Calculated properties

## Ga DB (As_2O back-bonded) near Al$_2$O$_3$/In$_{0.5}$Ga$_{0.5}$As(001) with cation termination, 0.5 Å into the In0.5Ga0.5As from interface 1, the upper cation-terminated (001) face of In0.5Ga0.5As against Al2O3, total charge +1, reaction: Ga-H + H in a bond of the channel → bare Ga + H2
HSE06 results
remark: one path at one site in one model; the bonds that change differ from those named; not checked against measurements
E$_{TS}$ relative to isolated DB⁰ + H$_2$(g) + h⁺ at the In$_{0.5}$Ga$_{0.5}$As VBM: 0.31 eV